| Crystal | Case | Theory | Remark | Result |
|---|---|---|---|---|
| ordered Sn0.5Ge0.5S | Al on the Sn site in a sheet, 12.5% Al | PBE | - | thickness d from the bottommost to the topmost atom 8.748 angstrom; average bond length at the dopant site (3 nearest neighbors) 2.368 angstrom; relative change in area per atom -2.310 % |
| Ge2PbC3 | In on the Ge site (4-fold site) in a sheet, under +1.2% of biaxial strain in its plane, 12.5% In | PBEsol | - | thickness d from the bottommost to the topmost atom 7.835 angstrom; average bond length at the dopant site (4 nearest neighbors) 2.099 angstrom; relative change in area per atom 0.000 % |
| LaCI | neutral missing La atom in a sheet, 24-atom cell | PBEsol | - | thickness d from the bottommost to the topmost atom 7.421 angstrom; mean radial displacement of the defect's first coordination shell (positive outward) 0.166 angstrom; largest host-atom relaxation distance 0.324 angstrom |
| MoSSe | P substituting for S in a sheet, 12.5% P | PBE | - | thickness d from the bottommost to the topmost atom 3.377 angstrom; average bond length at the dopant site (3 nearest neighbors) 2.400 angstrom; relative change in area per atom 0.834 % |
| NiGa2S4 | neutral S vacancy (4-fold site) in a sheet, 28-atom cell | PBE | - | thickness d from the bottommost to the topmost atom 8.784 angstrom; mean radial displacement of the defect's first coordination shell (positive outward) -0.272 angstrom; largest host-atom relaxation distance 1.193 angstrom |
| GeSb2Se2Te2 | neutral antisite Sb on the Ge sublattice in a sheet, 28-atom cell | rVV10 | - | thickness d from the bottommost to the topmost atom 11.13 angstrom; mean radial displacement of the defect's first coordination shell (positive outward) 0.073 angstrom; largest host-atom relaxation distance 0.208 angstrom |
| C | substitutional P impurity in a sheet, 5.56% P | PBE | - | thickness d from the bottommost to the topmost atom 1.106 angstrom; average bond length at the dopant site (3 nearest neighbors) 1.758 angstrom; relative change in area per atom 2.472 % |
| CdF2 | (111) slab, about 10 Å thick, with H for the outermost F | PBE | - | thickness d from the bottommost to the topmost atom 7.731 angstrom; nearest-neighbor distance between a substituted site and the rest of the film 2.338 angstrom |
| GaSe | neutral missing Se atom in a sheet, 32-atom cell | PBEsol | - | thickness d from the bottommost to the topmost atom 3.514 angstrom; mean radial displacement of the defect's first coordination shell (positive outward) -0.191 angstrom; largest host-atom relaxation distance 0.437 angstrom |
| HfNbSe4 | Br on the Se site (next to 1 Hf and 2 Nb) in a sheet, 12.5% Br | PBE | doubtful: the cells may differ in a second way, such as a distortion that only some of them made, so their differences needn't come from the stated change | thickness d from the bottommost to the topmost atom 3.467 angstrom; average bond length at the dopant site (3 nearest neighbors) 2.816 angstrom; relative change in area per atom 2.074 % |
| Al2SeS | neutral Al-on-Se antisite in a sheet, 36-atom cell | PBEsol | - | thickness d from the bottommost to the topmost atom 5.067 angstrom; mean radial displacement of the defect's first coordination shell (positive outward) 0.401 angstrom; largest host-atom relaxation distance 0.440 angstrom |
| GeSb2SeTe3 | neutral missing Te atom (next to 3 Ge and 3 Sb) in a sheet, 28-atom cell | PBE | - | thickness d from the bottommost to the topmost atom 11.17 angstrom; mean radial displacement of the defect's first coordination shell (positive outward) -0.032 angstrom; largest host-atom relaxation distance 0.298 angstrom |
| PbCl2 | Te on the Cl site in a sheet, 4.17% Te | PBEsol | - | thickness d from the bottommost to the topmost atom 3.776 angstrom; average bond length at the dopant site (3 nearest neighbors) 3.096 angstrom; relative change in area per atom -0.144 % |
| GeSb2Te4 | neutral antisite Te on the Sb sublattice (site 2 of 2) in a sheet, 28-atom cell | PBE | - | thickness d from the bottommost to the topmost atom 11.31 angstrom; mean radial displacement of the defect's first coordination shell (positive outward) 0.129 angstrom; largest host-atom relaxation distance 0.694 angstrom |
| ScSbSeTe2 | neutral antisite Se on the Sb sublattice in a sheet, 35-atom cell | PBEsol | - | thickness d from the bottommost to the topmost atom 7.041 angstrom; mean radial displacement of the defect's first coordination shell (positive outward) 0.227 angstrom; largest host-atom relaxation distance 0.430 angstrom |
| GeBi2Te4 | neutral antisite Ge on the Bi sublattice (site 1 of 2) in a sheet, 28-atom cell | PBEsol | - | thickness d from the bottommost to the topmost atom 11.07 angstrom; mean radial displacement of the defect's first coordination shell (positive outward) -0.135 angstrom; largest host-atom relaxation distance 0.251 angstrom |
| As2Se3 | neutral missing As atom (3-fold site) in a sheet, 30-atom cell | LDA | - | thickness d from the bottommost to the topmost atom 5.640 angstrom; mean radial displacement of the defect's first coordination shell (positive outward) 0.162 angstrom; largest host-atom relaxation distance 0.392 angstrom |
| HfSnS4 | Cl substituting for S (next to 2 Hf and 1 Sn) in a sheet, 6.25% Cl | PBEsol | - | thickness d from the bottommost to the topmost atom 3.039 angstrom; average bond length at the dopant site (3 nearest neighbors) 2.752 angstrom; relative change in area per atom 1.268 % |
| WS2 | neutral missing S atom in a sheet, 36-atom cell | PBEsol | - | thickness d from the bottommost to the topmost atom 3.252 angstrom; mean radial displacement of the defect's first coordination shell (positive outward) -0.020 angstrom; largest host-atom relaxation distance 0.091 angstrom |
| MoReS4 | neutral missing Re atom in a sheet, 36-atom cell | LDA | - | thickness d from the bottommost to the topmost atom 3.136 angstrom; mean radial displacement of the defect's first coordination shell (positive outward) -0.003 angstrom; largest host-atom relaxation distance 0.187 angstrom |
| SnO | F substituting for O in a sheet, 5.56% F | PBE | - | thickness d from the bottommost to the topmost atom 2.473 angstrom; average bond length at the dopant site (4 nearest neighbors) 2.417 angstrom; relative change in area per atom -0.158 % |
| CuTe | neutral missing Te atom in a sheet, 32-atom cell | PBEsol | - | thickness d from the bottommost to the topmost atom 4.139 angstrom; mean radial displacement of the defect's first coordination shell (positive outward) 0.107 angstrom; largest host-atom relaxation distance 0.926 angstrom |
| Sb2Te3 | Br on the Te site (6-fold site) in a sheet, 16.7% Br | PBE | - | thickness d from the bottommost to the topmost atom 7.344 angstrom; average bond length at the dopant site (6 nearest neighbors) 3.254 angstrom; relative change in area per atom 2.439 % |
| NbS2 | neutral missing S atom in a sheet, 36-atom cell | PBE | - | thickness d from the bottommost to the topmost atom 3.188 angstrom; mean radial displacement of the defect's first coordination shell (positive outward) 0.251 angstrom; largest host-atom relaxation distance 0.615 angstrom |
| Sn2GeSe6 | neutral Sn-on-Se antisite (next to 1 Ge and 2 Sn) in a sheet, 27-atom cell | PBEsol | - | thickness d from the bottommost to the topmost atom 3.788 angstrom; mean radial displacement of the defect's first coordination shell (positive outward) 0.256 angstrom; largest host-atom relaxation distance 0.582 angstrom |
| CoSi2 | (111) slab, about 9 Å thick, with Fe for the outermost Si | PBEsol | doubtful | thickness d from the bottommost to the topmost atom 7.427 angstrom |
| TaSe2 | Sb substituting for Ta in a sheet, 8.33% Sb | PBE | - | thickness d from the bottommost to the topmost atom 3.444 angstrom; average bond length at the dopant site (6 nearest neighbors) 2.812 angstrom; relative change in area per atom 2.064 % |
| ZrMo2O8 | Nb on the Mo site in a sheet, 16.7% Nb | PBE | - | thickness d from the bottommost to the topmost atom 7.136 angstrom; average bond length at the dopant site (4 nearest neighbors) 1.855 angstrom; relative change in area per atom 0.502 % |
| Ti3SnSe8 | neutral Sn-on-Se antisite (next to 1 Sn and 2 Ti) in a sheet, 36-atom cell | PBEsol | - | thickness d from the bottommost to the topmost atom 4.019 angstrom; mean radial displacement of the defect's first coordination shell (positive outward) 0.066 angstrom; largest host-atom relaxation distance 0.561 angstrom |
| FeNiI4 | Te on the I site (next to 3 Ni) in a sheet, 6.25% Te | PBEsol | - | thickness d from the bottommost to the topmost atom 3.941 angstrom; average bond length at the dopant site (3 nearest neighbors) 2.541 angstrom; relative change in area per atom -3.337 % |
| MoS2 | neutral Mo-on-S antisite in a sheet, 36-atom cell | PBE | - | thickness d from the bottommost to the topmost atom 3.536 angstrom; mean radial displacement of the defect's first coordination shell (positive outward) 0.034 angstrom; largest host-atom relaxation distance 0.120 angstrom |
| Ti2Te2P | B on the P site in a sheet, 14.3% B | r2SCAN | - | thickness d from the bottommost to the topmost atom 6.308 angstrom; average bond length at the dopant site (6 nearest neighbors) 2.347 angstrom; relative change in area per atom -1.386 % |